Sr4N2ClI in R-3m, cell parameters taken from Ca4N2ClI; DFT-HSE06; calculated lowest direct band-gap energy E_dir 2.517 eV
AgCuZnSiSe4 in I-4, +0.5% (100) biaxial strain; HSE12; calculated lowest direct band-gap energy E_dir 1.804 eV; strain energy Es 0.247 meV atom⁻¹; mean in-plane stress (negative in compression) 0.345 GPa
K2TlAsCl6 in R3, +0.8% (11-20) biaxial strain; DFT-HSE06 (remark: doubtful: the cells may differ in a second way, such as a distortion that only some of them made, so their differences needn't come from the stated change); calculated lowest direct band-gap energy E_dir 3.179 eV
HfTi2S4Se2 in P-3m1; HSE06+D3(BJ); calculated lowest direct band-gap energy E_dir 0.764 eV
SrAgP in P6_3/mmc; r2SCAN+D3(BJ); calculated lowest direct band-gap energy E_dir 0.637 eV
Mg2CdZnO4 in P-4m2, +1% [001] uniaxial strain, lateral dimensions fixed; BLYP; calculated lowest direct band-gap energy E_dir 1.379 eV
RbCsHgTe in F-43m; r2SCAN+D3(BJ); calculated lowest direct band-gap energy E_dir 2.437 eV
Ba4As2HBr in R-3m, +3% biaxial strain in (0001), no Poisson relaxation; DFT-HSE06; calculated lowest direct band-gap energy E_dir 2.090 eV; strain energy Es 12.55 meV atom⁻¹; mean in-plane stress (negative in compression) 1.768 GPa